Calculations on Ba2CaSe3 (P-3m1) with LDA (remark: without LO-TO splitting) yield a top optical phonon of 222 cm-1.
With rVV10, we obtain for Zr3S2Se4 (P-3m1) ((0001) biaxial strain, ε = +2%) (remark: without LO-TO splitting) a top optical phonon of 290 cm-1.
Calculations on K4Ca2Cd2BiSb3 (Fmm2) with LDA yield a volume of 32.4 Å³/atom.
Calculations on MnCo2Pd (P4mm) with PET-OMat-S (machine-learned potential) yield an elastic constant C44 of 93.55 GPa, a Poisson's ratio (Hill average) of 0.336, a longitudinal speed of sound in a polycrystal of 5.082 km/s, a transverse speed of sound in a polycrystal of 2.526 km/s and an elastic Debye temperature of 360.7 K.
Calculations on SrSn2Te3 (P-3m1) with r²SCAN (remark: without LO-TO splitting) yield a top optical phonon of 142 cm-1.
With HLE16, we obtain for TiSnPtS6 (R3) a calculated smallest direct gap of 0.935 eV.
With LDA, we obtain for LiSrAs (P-6m2) (remark: doubtful) a hole mass (harmonic mean over directions) of 0.497 m_e.
Calculations on Hf2WN3 (I4/mmm) with HISS yield a calculated band gap of 0.00 eV.
With r²SCAN, we obtain for MoPdZn2 (P4/mmm) (remark: doubtful) an electrons' mean free path at 300 K of 6.653 nm.
With HISS, we obtain for magnesium dititanate (MgTi2O5) (Cmcm) (cell parameters taken from MgHf2O5) a calculated band gap of 4.81 eV. Experimentally, unstrained MgTi2O5 (Cmcm) has a band gap of 3.6 eV (298 K).
Calculations on Ba3SiO (Imma) with HSE yield a calculated smallest direct gap of 0.353 eV and a hole mass (harmonic mean over directions) of 0.211 m_e.
Calculations on Mg2ZnO3 (P-6m2) (-1% biaxial strain in the (0001) plane) with G0W0+BSE yield a refractive index at 589 nm with excitons of 1.835.